Computed values

Fe2Ni5 in C2/c
functional: r2SCAN
V/N: 10.9 Å^3/atom

Ti6GaC3 in P21/m
functional: r2SCAN
elastic stiffness constant C44: 99.0 GPa
elastic stiffness constant C55: 96.2 GPa
elastic stiffness constant C66: 66.4 GPa
elastic stiffness constant C15: -19.0 GPa
elastic stiffness constant C25: 11.6 GPa
elastic stiffness constant C35: -22.1 GPa

BaAu2As4 in Fddd
functional: r²SCAN+rVV10
electron mass parallel to the c-axis: 0.12 m_e
me* along a: 0.18 m_e
b-axis electron effective mass: 1.6 m_e

Ca2RuSn3 in P63/mmc
functional: r2SCAN
intraband plasma frequency: 1.06 eV
rms Fermi velocity ⟨v_F²⟩^(1/2): 2.64 ×10⁵ m/s
ρ0 × λ: 138 ×10⁻¹⁶ Ω m²
lowest free-carrier plasma energy: 0.99 eV
maximum plasma energy ħω_p: 1.10 eV
resistivity × MFP along the best axis: 124 ×10⁻¹⁶ Ω m²

NaPuSnCl6 in P-31c
functional: r²SCAN+rVV10
spacing between the uppermost valence band and the next one of like spin: 0.00 eV
energy spacing ΔE between the α- and β-spin valence-band tops: 0.96 eV

Na2ThBr6 in Pnnm
functional: r²SCAN+rVV10
V/N: 32.9 Å^3/atom

Sr2Cu4AsP3 in P-4m2
functional: r2SCAN
C_abs/V of a small sphere in water (400–700 nm): 15 μm²/μm³
C_abs/V of a small sphere in water (700–1350 nm): 10 μm²/μm³

Hf4Zr2In3C3 in C2/c
functional: r2SCAN
average Bader volume of Hf: 14.4 Å^3
average Bader volume of Zr: 14.3 Å^3
average Bader volume of In: 28.2 Å^3
average Bader volume of C: 14.5 Å^3

CsSrNbO4 in P21/m
functional: r2SCAN
electron effective mass mn* (density of states): 0.60 m_e
conduction band effective density of states Nc at 300 K: 1.2e+19 cm^-3
E_CB2 − E_CB1: 0.69 eV
mh*: 4.9 m_e
hole DOS effective mass: 10 m_e
effective density of states in the valence band at 300 K: 8.2e+20 cm^-3

RaOsF6 in R-3m
functional: r2SCAN
calculated energy gap: 0.66 eV

ZrCoBi in F-43m
functional: r2SCAN
bulk modulus: 131 GPa

Y4Ir3Pd in P4/mmm
functional: r2SCAN
absorptive part of the interband relative permittivity at 0.5 eV: 75
absorptive part of the interband relative permittivity at 0.75 eV: 59
absorptive part of the interband relative permittivity at 1 eV: 41
absorptive part of the interband relative permittivity at 1.25 eV: 27
absorptive part of the interband relative permittivity at 1.5 eV: 19
absorptive part of the interband relative permittivity at 2 eV: 9.6